DFT results

## La2MnPt3As4 (P-4m2), spins ferromagnetic
DFT (LDA) results
DOS within ~0.4 eV of EF: 0.520 states/eV per atom
spin polarisation of the electronic states near the Fermi level: -30.39 %
maximum spin magnetic moment on a single atom: 3.254 Bohr magnetons

## Cu21 Ir2 Ni1 (P2/m)
r²SCAN+rVV10 results
remark: doubtful: it includes the strain energy of another functional's geometry
formation energy from the elements: 0.05 eV per atom

## bcc Cr, -0.5% biaxial strain in the (001) plane
DFT-r2SCAN results
DOS within ~0.2 eV of EF: 0.617 states/eV per atom
mean magnitude of the group velocity on the Fermi surface: 5.685 10⁵ m/s
energy difference ΔE with respect to the unstrained lattice: 1.022 meV atom⁻¹
avg. in-plane stress (+ = tension): -3.049 GPa

## Au1 Co1 In6 Ni1 Pd1 (Pm)
DFT-r2SCAN results
shortest center-to-vertex distance in the In coordination polyhedron: 2.677 Å
distance from indium to the furthest atom in its first coordination sphere: 3.474 Å

## Au1 Ba2 Co1 N1 (P4/mmm), -0.5% biaxial strain in the (001) plane
vdW-DF-cx results
DOS within ~0.2 eV of EF: 0.469 states/eV per atom

## H6 Mg2 Pb1 (P-31m)
PET-MAD-S 1.6 (machine-learned potential) results
minimum optical phonon frequency ω_min at the Γ point (imaginary modes negative): 91.51 cm⁻¹

## Co3IrNi2 (P2/m)
PET-OMat-S (machine-learned potential) results
formation energy from the elements: 0.03 eV per atom

## Cd1 Te4 Zn3 (P-4m2)
DFT-HSE06 results
calculated direct band gap: 2.103 eV

## Hg2MgSTe2 (I-4m2), -0.5% biaxial strain in the (110) plane
GAM results
cell volume per atom: 34.1 Å³/atom

## Mg1 Po4 Zn3 (P-43m)
DFT-HSE06 results
calculated direct band gap: 0.707 eV

## Ba2 Bi1 O6 Os1 (R-3)
LAK results
remark: doubtful: the run may have ended in a false, metastable or unconverged electronic or spin state
magnetization M: 0.00 Bohr magnetons per atom

## S1 Sb1 (P6_3/mmc)
PET-OMat-S (machine-learned potential) results
G_Hill: 21.63 GPa
VRH Young's modulus: 58.50 GPa
elastic stiffness coefficient c11: 79.75 GPa
elastic stiffness coefficient c12: 54.39 GPa
elastic stiffness coefficient c13: 41.78 GPa
elastic stiffness coefficient c33: 185.6 GPa